compound	symmetry	case	functional	result	experimental value
KCaMoReO8	P2/c	temperature: 300	HSE06	largest principal value of the lattice thermal conductivity tensor at room temperature (HSE06, phonon BTE) 1.20 W/(m·K); κL,avg (300 K, isotopically pure, BTE, HSE06) 0.92 W/(m·K); four-phonon scattering fraction for heat-carrying phonons at room temperature (BTE, HSE06) 18.2 %; cutoff MFP giving half of the total lattice thermal conductivity at room temperature by the BTE with the HSE06 hybrid functional 3.9 nm; κ_lat (a axis, 300 K, HSE06 BTE) 1.10 W/(m·K); bb component of the lattice thermal conductivity tensor at room temperature (BTE with HSE06 force constants) 0.60 W/(m·K)	-
trigonal MgZn₄O₅	P3m1	-	HSE06	largest principal value of the lattice thermal conductivity tensor at room temperature (HSE06, phonon BTE) 40.85 W/(m·K)	-
chalcopyrite magnesium silicon nitride	I-42d	temperature: 300	HSE06	largest principal value of the lattice thermal conductivity tensor at room temperature (HSE06, phonon BTE) 65.75 W/(m·K); κL,avg (300 K, isotopically pure, BTE, HSE06) 67.39 W/(m·K); four-phonon scattering fraction for heat-carrying phonons at room temperature (BTE, HSE06) 2.0 %; cutoff MFP giving half of the total lattice thermal conductivity at room temperature by the BTE with the HSE06 hybrid functional 123.7 nm; κ_lat (a axis, 300 K, HSE06 BTE) 65.75 W/(m·K); bb component of the lattice thermal conductivity tensor at room temperature (BTE with HSE06 force constants) 65.75 W/(m·K)	MgSiN2 (Pna21): thermal conductivity = 23 W/(m K) (ceramic, 300 K)
cubic Au₃Ge₂Si₃P₆	I-43m	temperature: 300	HSE06	largest principal value of the lattice thermal conductivity tensor at room temperature (HSE06, phonon BTE) 0.50 W/(m·K); κL,avg (300 K, isotopically pure, BTE, HSE06) 0.52 W/(m·K); four-phonon scattering fraction for heat-carrying phonons at room temperature (BTE, HSE06) 18.0 %; cutoff MFP giving half of the total lattice thermal conductivity at room temperature by the BTE with the HSE06 hybrid functional 1.6 nm; κ_lat (a axis, 300 K, HSE06 BTE) 0.50 W/(m·K); bb component of the lattice thermal conductivity tensor at room temperature (BTE with HSE06 force constants) 0.50 W/(m·K)	-